Calculated properties

ordered W<sub>0.5</sub>Mo<sub>0.5</sub>Al in #99, (110) facet, 11.4 Å thick film
functional: PBEsol
near-Fermi-level density of states (DOS, window half-width ≈ 0.2 eV): 0.449 states/eV per atom

NiCoIr<sub>2</sub>, slab cut parallel to the (100) plane, roughly 7 Å in thickness, outermost Co sites occupied by Fe
functional: HSE06
remark: doubtful
near-Fermi-level density of states (DOS, window half-width ≈ 0.2 eV): 0.400 states/eV per atom
spin polarization near the Fermi level: 3.14 %

FeSc<sub>2</sub>Mg in #123
functional: MS1
near-Fermi-level density of states (DOS, window half-width ≈ 0.2 eV): 0.237 states/eV per atom

TaZr<sub>2</sub>Se<sub>5</sub>Te in #8, freestanding sheet, 1L nanosheet
functional: r2SCAN+D3(BJ)-ATM
near-Fermi-level density of states (DOS, window half-width ≈ 0.2 eV): 0.359 states/eV per atom